Simulation summary

B3LYP-D4/C-PCM predicts that the third transition state in the aqueous cleavage of the Ge-Ge bond of Ge(GeH3)(OH)2-GeH3 (a cluster model of germanium) by HF (6 further explicit waters, etchant at 1 mol/L, associative path; at this point: H transfer) has a length of the Ge–Ge bond to the leaving group of 6.166 Å and an imag. freq. (abs. value) of 750 cm⁻¹.
PBEsol on r2SCAN geometries predicts that an excess In atom in non-crystalline Ru$_{50}$Ti$_{50}$ (relaxed from the largest voids, site-averaged) (remark: not checked against measurements; a learned potential made the glass; some hops end in hardly any well) has a solution energy at the easiest hop's saddle against bulk In of 1.22 eV.
DD-PBE0 on HSE06 geometries predicts that a fluorine interstitial next to substitutional molybdenum on the indium site in bixbyite indium oxide (Ia$\bar{3}$) (Q = 0, S = 1, In site, CN 6, avg. d(In–O) = 2.19 Å, ~C1) has an integrated spin density summed over all F sites of 0.03 electrons, an integrated spin density summed over all In sites of 0.06 electrons, an integrated spin density summed over all Mo sites of 1.65 electrons and an integrated spin density summed over all O sites of 0.27 electrons.
HSE06 ΔSCF on r2SCAN+rVV10 geometries predicts that a surface Si atom (bonded to 3 Si, and to Cl of the adsorbate; 1.6 Å below the adsorbate-free surface's top heavy atom) beside reacted AlMe2Cl (turned into C2H6AlClF (with F from the slab, on Si)) on fluorine-terminated silicon (111) with one fluorine atom on each outermost silicon atom (θ = 0.87 nm⁻²) (remark: its lab check passed, but had no case like this; an idealized termination; other products may be lower) has a Si 2p3/2 binding energy (referenced to the vacuum level of the adsorbate-free surface, calibrated to one measured line) of 107.11 eV and a ΔE$_{B}$(Si 2p3/2) relative to the substrate line of 0.93 eV.
ωB97M-V//ωB97X-D3(BJ) gives the gas-phase reaction Ru(EtCp)(dmpd) + Si(NH2)4 → Ru(EtCp)(NH2) + Si(NH2)3(CH(C(CH2)(CH3))2) (second reactant: a molecular model of an amino group; surface modeled: silicon nitride; dmpd: 2,4-dimethylpentadienyl) (remark: another of the model's groups binds in the highest saddle, which may lie too low) an Eckart tunneling coefficient of the highest-lying transition state at 100 °C of 1, an Eckart tunneling coefficient of the highest-lying transition state at 200 °C of 1, an Eckart tunneling coefficient of the highest-lying transition state at 300 °C of 1 and an Eckart tunneling coefficient of the highest-lying transition state at 400 °C of 1.
RPBE gives a perfect crystal of C11b MoSi2 (pulled normal to (112) at 0 K with the lateral lattice held and no shear, in its smallest cell, which allows no slip, tension positive) a stress along the loading direction at 0% strain of 0.1 GPa, a stress along the loading direction at 3% strain of 11.8 GPa, a stress along the loading direction at 6% strain of 20.5 GPa, a stress along the loading direction at 9% strain of 26.9 GPa, a stress along the loading direction at 12% strain of 30.9 GPa and a stress along the loading direction at 15% strain of 32.5 GPa.
DFT (r2SCAN) gives a silicon monovacancy next to substitutional sulfur on the oxygen site in quartz (silica) (P3$_{2}$21) (most stable configuration of each charge state) (remark: not checked against measurements) a min eig(P$_{ij}$), elastic dipole tensor, q = +2, E$_{F}$ − E$_{VBM}$ = 0 (positive for expansion) of -4.5 eV, an intermediate principal double-force moment of the defect (elastic dipole, positive = expansive), charge +2, Fermi level at the top of the valence band of -1.0 eV and a highest elastic dipole principal value for the defect with charge +2, Fermi level at the top of the valence band (expansion positive) of 3.5 eV.
r2SCAN+rVV10 gives substitutional tin on the selenium site in rhombohedral bismuth selenide (R$\bar{3}$m) (6c Wyckoff site, 3 Bi neighbors, mean distance 2.85 Å) (remark: this charge state isn't settled) a Bader charge of the Sn atom in charge state +4 of 0.87 e, a Bader charge of the Sn atom in charge state +3 of 0.79 e, a Bader charge of the Sn atom in charge state 0 of 0.33 e and a Bader charge of the Sn atom in charge state -1 of 0.22 e.
PBEsol ΔSCF on r2SCAN geometries predicts that substitutional hafnium on the lanthanum site next to substitutional aluminum on the lanthanum site in A-type lanthanum oxide (charge +1, atom: Al with 4 O at 1.77 to 1.81 Å, part of the defect) (remark: such values missed their lab check, which had only other elements) has an Al 2p binding energy minus that of aluminum substituting for lanthanum in charge state 0 of 0.02 eV.
PBEsol ΔSCF on r2SCAN geometries predicts that substitutional yttrium on the zirconium site next to substitutional nitrogen on the oxygen site in HZO (HfZrO$_{4}$) (Pc) (polar orthorhombic phase, Hf and Zr in alternate (001) planes, charge +2, on the O site with 2 Hf at 2.04 to 2.13 Å and 1 Zr at 2.17 Å, atom: Y with 7 O at 2.14 to 2.98 Å, part of the defect) (remark: such values missed their lab check, which had only other elements) has an Y 3d binding energy minus that of yttrium substituting for hafnium in charge state -1 of 0.71 eV.
binary-encounter-Bethe (BEB) theory on Hartree-Fock orbitals with an ωB97M-V threshold predicts that gaseous BMeF (name: fluoro(methyl)boron) (remark: this method missed its lab check) has a maximum total electron-impact ionization cross section of 5.59 Å².
r2SCAN ΔSCF on r2SCAN+rVV10 geometries gives a surface Hf atom (bonded to 6 O; 0.8 Å below the adsorbate-free surface's top heavy atom) beside intact adsorbed CO on bare monoclinic-phase HfO$_{2}$ (001) substrate (θ = 0.95 nm⁻²) (remark: its lab check passed, but had no case like this; the surface is metastable, as it has a lower form; a bond of the surface opens; less sure for a transition metal in a compound) a ΔE$_{B}$(Hf 4f7/2) relative to the substrate line of 0.17 eV, a Hf 4f7/2 initial-state shift vs. the substrate line of 0.01 eV and a Hf 4f7/2 final-state shift vs. the substrate line of 0.16 eV.
r2SCAN+rVV10 predicts that wurtzite GaN with Be on 4.17% of the cation sites and Si on 4.17% of the cation sites (stress-free, one quasi-random Ga44Be2Si2N48 cell, single domain) (remark: not checked against measurements) has a piezoelectric tensor element e33 of 0.75 C/m², a piezoelectric tensor element e31 of -0.42 C/m², a piezoelectric tensor element e15 of -0.28 C/m² and a piezoelectric stress constant e$_{31}$,f of a clamped thin film of -0.60 C/m².
rev-vdW-DF2 predicts that SiH$_{2}$I$_{2}$* → SiHI$_{2}$* + H* on Co/Si-terminated CoSi(100) with 3.4 preadsorbed CO per nm² (1.17 nm² surface supercell) (remark: not checked against measurements; an adsorbed state may be short-lived) has a reaction energy for separately adsorbed reactants and products of 0.00 eV.
HISS predicts that C_O with added H near the a-HfO$_{2}$/a-InGa$_{3}$Zn$_{2}$O$_{8}$ interface (a-InGa$_{3}$Zn$_{2}$O$_{8}$ side of interface 1, d = 1.9 Å) (remark: one site in one model; one charge is only metastable; the glass itself may hold the carrier; the passivant doesn't stay bonded at the defect; includes a wider rearrangement of the stack; its depth differs with its charge; the same calculation in HSE06 missed its lab check) has a (+5/-1) charge transition level above the VBM of amorphous InGa$_{3}$Zn$_{2}$O$_{8}$ of 3.89 eV.
r2SCAN+rVV10 gives the reaction O-SnBr3* + H2O → O-SnBr2(OH)* + HBr (co-reactant's ligand exchange; following O-H* + SnBr4 → O-SnBr3* + HBr; the grafted Sn is bonded to one O and one OH of the surface) on hydroxylated wurtzite ZnO(0001), with 5.6 bridging OH per nm² (1.08 nm² cell) (remark: the polar slab has an unscreened field; the reference surface relaxed to a lower form) a ZPE(adsorbed state before reaction) − ZPE(separated reactants) of 0.14 eV.
a mean-field microkinetic model on r2SCAN+rVV10//rev-vdW-DF2 (worse than guessing on published processes) predicts that thermal ALD of nickel on Ni(111) with Ni(CH$_{2}$CHCH$_{2}$)$_{2}$ as the precursor, followed by HI and then H$_{2}$ (doses: 10 Pa for 2 s then 100 Pa for 10 s then 100 Pa for 10 s, with 5 s purges) (remark: this model missed its lab check; the model has no sink for the precursor's carbon, so any that stays limits growth; unlimited, CVD-like growth from an endless supply of gas, with solid C favoured) has a net areal density of Ni atoms added per cycle at 400 °C of 0.75 atoms/nm².
DFT (PBEsol) gives ZB GaN containing 25% neodymium (cation basis) (zero pressure, one Ga$_{36}$Nd$_{12}$N$_{48}$ SQS) (remark: the same calculation in HSE06 missed its lab check; 4f levels left out) a calculated band gap E$_{g}$ (counting any defect levels) of 1.3 eV.
DFT (r2SCAN) predicts that substitutional palladium on the silicon site in 4H-silicon carbide (P6$_{3}$mc) (4H, q = +2, Si site (4 × C at 1.89–1.90 Å)) (remark: such values missed their lab check; the frozen core may make Si's shifts 10 to 20% too large) has an initial-state chemical shift of the Si 2p binding energy with respect to the defect-free host, averaged over 11 atoms located 3.1 Å from the center of the defect of 0.78 eV.
LAK on r2SCAN geometries gives an O atom (bonded to 3 In; 2.83 Å from the defect) at an O vacancy holding two H (charge +2; as one H on metal and a hydroxyl; the missing O was bonded to 3 In and 1 Zn; nearest metals In at 2.1 Å, In at 2.1 Å, In at 2.6 Å, Zn at 2.9 Å and In at 3.2 Å) in amorphous oxide of In and Zn in the atomic ratio 2:1 (remark: such values missed their lab check; a learned potential made the glass) a C_Q (e²qQ/h) of ¹⁷O of 4.77 MHz.
LAK on r2SCAN geometries predicts that a Ga atom (bonded to 5 O and 1 H; to 5 O without the defect; 1.65 Å from the defect) at interstitial H (charge -1; as H on metal; nearest metals Ga at 1.6 Å, Ga at 1.6 Å, Ga at 2.5 Å, Ga at 3.1 Å and Ga at 3.3 Å) in amorphous In-Ga-Zn oxide (In:Ga:Zn = 1:4:1) (remark: such values missed their lab check; a learned potential made the glass; usually not the lowest form at this charge; includes a lasting rearrangement of the glass) has a ⁷¹Ga quadrupolar coupling constant C_Q of 11.9 MHz.
hybrid DFT (HSE06) predicts that substitutional magnesium on the boron site next to substitutional beryllium on the boron site in boron nitride (BN) (F$\bar{4}$3m) (charge -1, spin 1/2, about Cs symmetry, nucleus: B with 4 N at 1.49 to 1.58 Å, 1.49 Å from the atom with the most spin, mean of 2 alike) (remark: in a test radical the isotropic part was over 25% off the all-electron value) has an isotropic ¹¹B hyperfine coupling constant of -20.1 MHz and a b(¹¹B) (A∥ = a + 2b) of 2.33 MHz.
DFT (r2SCAN) gives an O atom (bonded to 3 Ga; 3.85 Å from the defect) at an O vacancy holding two H (charge +2; as one H on metal and a hydroxyl; the missing O was bonded to 3 Ga; nearest metals Ga at 1.9 Å, Ga at 2.3 Å, Ga at 2.5 Å, Ga at 2.7 Å and Ga at 2.9 Å) in am-Ga$_{2}$O$_{3}$ (remark: not checked against measurements; a learned potential made the glass; without the cell's charged background, about 0.2 eV higher per unit of positive charge; with the core hole its sign may differ) an initial-state O 1s core-level binding energy shift relative to the O average in the defect-free film of -0.05 eV and an O 1s binding energy shift in the initial-state approximation, relative to the same atom without the defect of 0.25 eV.
r2SCAN with semicore states gives an O atom (bonded to 4 Zn at 1.94 to 2.02 Å) in amorphous oxide of Ga and Zn in the atomic ratio 1:2 (quenched, defect-free, sample ID 4) (remark: such values missed their lab check; a learned potential made the glass) a C_Q (e²qQ/h) of ¹⁷O of -2.50 MHz.
G0W0@ωB97X-D3(BJ)//ωB97X-D3(BJ) gives gaseous [MgF2]2 (name: magnesium difluoride dimer) a binding energy of occupied level 1 counted down from the HOMO, degenerate levels counted once of 13.5 eV.
r2SCAN-D4//ωB97X-D3(BJ) predicts that the gas-phase dissociative electron attachment e⁻ + VPhCl3 → VCl3 + Ph⁻ (remark: not checked against measurements) has a 0 K thermochemical limit for the reaction of 1.52 eV.
rev-vdW-DF2 on r2SCAN+rVV10 geometries predicts that the reaction Se-Se + H2 → Se-H + H-Se of one molecule with one Se-Se bond in GeSe$_{2}$ in non-crystalline form (chosen typical bond 2.35 Å, attacked Se 1×Se + 1×Ge, leaving Se 1×Se + 1×Ge at 94° to the bond) (remark: not checked against measurements; a learned potential made the glass) has an initial-state energy (molecule next to the bond) referenced to the free gas and the bare glass of -0.13 eV.
r2SCAN+rVV10 gives a surface Ge atom (bonded to 3 Ge, and to Cl of the adsorbate; 0.5 Å below the adsorbate-free surface's top heavy atom; one of 2 alike) beside the adsorbed product of the step MoO2Cl* → MoO2* + Cl* (earlier: MoO2Cl2 dissociates at its bond to Cl) on adsorbate-free Ge(100) with buckled Ge-Ge dimers in a p(2×2) arrangement (θ = 0.78 nm⁻²) (remark: the product may have lower forms) a minimum bond distance r$_{min}$(Ge–Ge) of 2.44 Å, a longest Ge–Ge bond length of 2.49 Å and an interatomic distance of the Ge-Cl bond (substrate to adsorbate) of 2.18 Å.
PBEsol ΔSCF on r2SCAN+rVV10 geometries predicts that a C atom (in C2H6N; bonded to 3 H and N; one of 2 alike) of the adsorbed product of the step Ti(NMe2)4 → Ti(NMe2)3* + NMe2* on adsorbate-free Cu(111) (θ = 1.14 nm⁻²) (remark: not checked against measurements; the product may have lower forms) has a core-level C 1s binding-energy shift (relative to C bonded to 3 H and N in gaseous Ti(NMe2)4, a mean over 8 such atoms, after adding the adsorbate-free surface's work function) of -0.79 eV.
DFT (r2SCAN) gives (100) cleavage of germanium dioxide (GeO$_{2}$) (P4$_{2}$/mnm) (rutile form, two oxygen-terminated surfaces, layer spacing at the cut 0.50 Å before cleavage) a rigid-body separation energy E$_{sep}$ at a crack opening of 0.15 Å of 0.167 J m⁻², a rigid-body separation energy E$_{sep}$ at a crack opening of 0.3 Å of 0.544 J m⁻², a rigid-body separation energy E$_{sep}$ at a crack opening of 0.45 Å of 0.997 J m⁻², a rigid-body separation energy E$_{sep}$ at a crack opening of 0.6 Å of 1.450 J m⁻², a rigid-body separation energy E$_{sep}$ at a crack opening of 0.8 Å of 1.979 J m⁻² and a rigid-body separation energy E$_{sep}$ at a crack opening of 1.05 Å of 2.487 J m⁻².
r2SCAN ΔSCF on HSE06 geometries predicts that an O atom (bonded to 2 Hf at 1.94 to 1.97 Å with an angle of 136°; 2.4 Å from the defect's centre; 7.0 Å into the amorphous HfO2 from the interface) at an O vacancy (charge 0; 5.3 Å into the amorphous HfO2 from the interface) in a stack of HfO$_{2}$ on (001) silicon (remark: atoms' shifts narrowly missed their lab check; one small model of the interface) has a ΔBE (O 1s, same atom, with defect minus without) of -0.20 eV.
r2SCAN+rVV10 predicts that the reaction AlCH3(g) + NH2* → NH(AlH(CH3))* (insertion in a surface bond) at a surface In atom on (0001) surface of InN, hydrogen-terminated away from the reaction site (θ(H) = 3/4, H adsorbed on a neighbouring In atom, in-plane cell area 1.30 nm²) (remark: its electronic state is in doubt; the path was followed in a higher electronic state; the surface has already gained unpaired spins; the surface rearranged as it relaxed) has a zero-point correction to E$_{a}$ from the adsorbed state of -0.22 eV and a ZPE(adsorbed state before reaction) − ZPE(separated reactants) of 0.14 eV.